We ran r2SCAN with HSE06 band edges on F_S in Zn2MgS3 (Imm2, #44) (2b site (0, 0.5, 0.23), under growth conditions most favorable to the defect) and found that its formation energy (EF = Eg/2) is 0.96 eV. When F_Se in ordered AgGaTe1.5Se0.5 (C2, #5) (Δμ at the growth limit of lowest defect ΔHf) is calculated with r2SCAN+rVV10 with HSE06 band edges, the formation energy (EF = Eg/2) is 1.77 eV. When N_O in Au2Se3O10 (Cmc21, #36) (8b lattice site, (x, y, z) = (0.17, 0.28, 0.54), host decomposition phases as chemical reservoirs) is calculated with r2SCAN+rVV10 with HSE06 band edges (remark: further charges may be stable), the formation energy (EF = Eg/2) is 3.54 eV. We ran r2SCAN with HSE06 band edges on Br_S in AgPS (Pnma, #62) (Δμ at the growth limit of lowest defect ΔHf) and found that its formation energy (EF = Eg/2) is 1.34 eV. We ran r2SCAN with HSE06 band edges on Mg_Ge in zinc-blende Ge0.5Si0.5 (Δμ at the growth limit of lowest defect ΔHf) and found that its formation energy (EF = Eg/2) is 2.90 eV. When Se_i in CuYSe2 (P2/m, #10) (Δμ at the growth limit of lowest defect ΔHf) is calculated with r2SCAN with HSE06 band edges (remark: further charges may be stable), the formation energy (EF = Eg/2) is 2.49 eV. When substitutional vanadium on the tin site in SnK4O4 (P-1, #2) (Δμ at the growth limit of lowest defect ΔHf) is calculated with r2SCAN with HSE06 band edges (remark: further charges may be stable; Its formation energy is below zero at every Fermi level, so either the crystal takes up this defect in bulk, or a competing phase that would limit it isn't listed), the formation energy (EF = Eg/2) is -1.35 eV. When N_S in Cu2BaGeS4 (P3121, #152) (6c site at fractional coordinates (0.09, 0.76, 0.5), growth optimized for forming this defect) is calculated with r2SCAN with HSE06 band edges, the formation energy (EF = Eg/2) is 2.44 eV. When Ta vacancy in Bi7Ta3O18 (P1) (site 1a at 0.83 0.65 0.79, in the growth that favours it most) is calculated with r2SCAN with HSE06 band edges (remark: further charges may be stable), the formation energy (EF = Eg/2) is 1.88 eV. We ran r2SCAN with HSE06 band edges on Mg_Na in NaPO3NH3 (P63, #173) (reservoirs: phases into which the host would decompose) (remark: further charges may be stable) and found that its formation energy (EF = Eg/2) is 0.86 eV. When Te_Mo in MoZnTeO6 (P21212, #18) (Δμ at the growth limit of lowest defect ΔHf) is calculated with r2SCAN+rVV10 with HSE06 band edges, the formation energy (EF = Eg/2) is 1.32 eV. We ran r2SCAN with HSE06 band edges on Al_Zn in wurtz-stannite ZnCu2SiS4 (Δμ at the growth limit of lowest defect ΔHf) (remark: further charges may be stable) and found that its formation energy (EF = Eg/2) is 0.96 eV. When Cd vacancy in Mg2CdS3 (Fdd2) (in the growth that favours it most) is calculated with r2SCAN with HSE06 band edges (remark: further charges may be stable), the formation energy (EF = Eg/2) is 2.18 eV. We ran r2SCAN with HSE06 band edges on H_i in double perovskite Ca3TeO6 (Δμ at the growth limit of lowest defect ΔHf) and found that its formation energy (EF = Eg/2) is 0.91 eV. When Br_Se in YSeF (P21/m, #11) (2e site, x = 0.16, y = 0.25, z = 0.99, in the growth limit that most favours the defect) is calculated with r2SCAN with HSE06 band edges (remark: further charges may be stable), the formation energy (EF = Eg/2) is -0.30 eV. We ran r2SCAN with HSE06 band edges on Pt_Mg in Pt3Mg2O8 (C2/m, #12) (reservoirs: phases into which the host would decompose) and found that its formation energy (EF = Eg/2) is 2.19 eV. We ran r2SCAN+rVV10 with HSE06 band edges on In_Al in AlIn2Sb3 (I-4m2, #119) (Δμ at the growth limit of lowest defect ΔHf) and found that its formation energy (EF = Eg/2) is -0.04 eV. We ran r2SCAN with HSE06 band edges on N_O in Nb3HfO6 (R-3, #148) (18f site at (0.02, 0.2, 0.67), most favorable growth conditions for the defect) (remark: further charges may be stable) and found that its formation energy (EF = Eg/2) is 1.05 eV. When Te_As in Ga2CuAsTe2 (I-4m2, #119) (Δμ at the growth limit of lowest defect ΔHf) is calculated with r2SCAN+rVV10 with HSE06 band edges, the formation energy (EF = Eg/2) is 0.61 eV. When S_Hg in ordered Hg0.5Cd0.5S (Pna21, #33) (Δμ at the growth limit of lowest defect ΔHf) is calculated with r2SCAN+rVV10 with HSE06 band edges, the formation energy (EF = Eg/2) is 1.72 eV. When Li_i in TlLiS (P4/nmm, #129) (Δμ at the growth limit of lowest defect ΔHf) is calculated with r2SCAN+rVV10 with HSE06 band edges, the formation energy (EF = Eg/2) is 0.63 eV. We ran r2SCAN+rVV10 with HSE06 band edges on B on Si's site in Sr2GaSiP (P21/m) (in the growth that favours it most) and found that its formation energy (EF = Eg/2) is 2.49 eV. When v_N in beta-Ca3N2 (Δμ at the growth limit of lowest defect ΔHf) is calculated with r2SCAN with HSE06 band edges (remark: further charges may be stable), the formation energy (EF = Eg/2) is 0.39 eV. We ran r2SCAN with HSE06 band edges on Ag on Cu's site in AgCuGa2O4 (P-6m2) (in the growth that favours it most) and found that its formation energy (EF = Eg/2) is 0.15 eV.